Cd6Te5S (I222, no. 23) by PET-OMat-S (machine-learned potential) => transverse speed of sound in a polycrystal 1.634 km/s, elastic Debye temperature 174.2 K
MgBe5S2Te4 (P3m1, no. 156) by MACE-MPA-0 (machine-learned potential) => shear modulus (Hill average) 20.70 GPa, Young's modulus (Hill average) 55.34 GPa, elastic constant C11 81.64 GPa, elastic constant C12 40.14 GPa, elastic constant C13 33.28 GPa, elastic constant C33 141.6 GPa
ZrSn2S4Se2 (P3m1, no. 156), -1.5% axial strain in the [11-20] direction by optB88-vdW => energy relative to the unstrained cell 1.862 meV/atom, uniaxial stress, positive in tension -1.640 GPa
ZrV2N3 (zirconium vanadium nitride) (P4/mmm, no. 123) by PET-OMat-S (machine-learned potential) => bulk modulus 244 GPa
pyrochlore Lu2V2O7, -2.4% axial strain in the [110] direction by HSE06 => net moment 0.18 μB/atom; vs measured: unstrained Lu2V2O7 (pyrochlore, Fd-3m): saturation moment per atom = 0.169 μB (4.2 K)
sodium cadmium phosphate (NaCdPO4) (I-4, no. 82), under biaxial strain of +1.5% in the (100) plane by PBEsol => lowest optical phonon at the zone centre (negative if imaginary) 102.7 cm⁻¹, mean electronic relative permittivity 2.595, long-wavelength refractive index (mean over directions) 1.611
Pb2AlNbO6 (lead aluminum niobium oxide) (Fm-3m, no. 225), applied [001]–[110] shear of +2.4% by HSE06 => computed smallest direct gap 3.654 eV
intermetallic TiAlCo4 (F-43m, no. 216) by r2SCAN (remark: doubtful) => spin polarisation near the Fermi level -41.37 %
sodium hydrogen selenide (NaHSe) (C2, no. 5) by PBEsol => computed smallest direct gap 2.575 eV
Be2Zn3S4Se (I-4m2, no. 119) by PBEsol => computed smallest direct gap 2.714 eV
wolframite-type indium vanadate by HSE06 => computed smallest direct gap 3.037 eV
barium hexafluorostannate (BaSnF6) (R-3m, no. 166), +1% axial strain in the [11-20] direction by PBEsol+D3 => energy relative to the unstrained cell 0.349 meV/atom, uniaxial stress, positive in tension 0.702 GPa